Q: What does PBEsol give for WO3 [Pm-3m]?
A: The polycrystalline transverse sound velocity is 4.330 km/s and the Debye temperature from elastic wave velocities is 598.3 K.
Experimentally, WO3 (phase not stated) has a Debye temperature of 380 K (1 to 55 K, calorimetric, heat capacity).

Task: estimate the GW (G₀W₀@PBEsol) result for InAl2P3 [Pmm2] (-3.6% biaxial strain in the (010) plane).
Answer: calculated E_g^dir 1.564 eV

Q: What does PBE give for a free-standing 2D crystal of HfPt2SSe5 (uniaxial strain ε_xx = +2%, x ∥ shortest lattice vector)?
A: The a-axis length is 3.803 angstrom, the b is 18.59 angstrom, the average nearest-neighbor distance is 2.525 angstrom, the height difference Δz between the highest and lowest atoms is 3.165 angstrom, the shortest Hf nearest-neighbour distance is 2.534 angstrom and the d_max from Hf to its first coordination shell is 2.753 angstrom.

Task: estimate the PBEsol result for 4H-zinc monosulfide.
Answer: total energy with respect to the R3m structure (form 1) 0.62 meV/atom

Task: estimate the PBEsol result for trigonal Cu2GaInO4 [P-3m1, no. 164].
Answer: lowest ω_opt(Γ) (< 0 if imaginary) 41.26 cm-1

Task: estimate the PBEsol result for monoclinic Cl4I2Li3Na3 [P2/m, no. 10] (-3% isotropic strain within the (100) plane).
Answer: cell volume per atom 21.5 Å^3/atom

Q: What does PBE give for rhombohedral CNbSiTa [R3m, no. 160]?
A: The electronic DOS in a window of about ±0.2 eV centered on the Fermi energy is 0.680 states/eV per atom and the Fermi velocity averaged over the Fermi surface is 4.919 10⁵ m/s.

Task: estimate the MS2 result for orthorhombic cupric selenide (+2.25% axial strain in the [001] direction).
Answer: electronic DOS in a window of about ±0.4 eV centered on the Fermi energy 0.346 states/eV per atom

Task: estimate the PBEsol result for orthorhombic Hf3N2Zr [Imma, no. 74] (remark: doubtful: it includes the strain energy of another functional's geometry).
Answer: E_form -1.38 eV per atom

Task: estimate the r2SCAN result for monoclinic O5TaV [Pm, no. 6].
Answer: direction-averaged hole mass m_h (harmonic mean) 2.090 m0

Q: What does r2SCAN give for rhombohedral Li2O6TaV [R-3, no. 148] (at the lattice parameters of Li2TaPO6)?
A: The m_e* is 0.70 m0.

Task: estimate the LDA result for orthorhombic As2BIn2Sb [Imm2, no. 44] ((001) in-plane biaxial strain of -2.25%, no out-of-plane cell relaxation).
Answer: calculated energy band gap 0.32 eV